Calculated properties

| Formula | Theory | Remark | Hole barrier [eV] |
|---|---|---|---|
| amorphous Sn0.9Si0.1O2 on 4H-SiC | r²SCAN with hybrid band edges | a learned potential made the glass | 2.313 |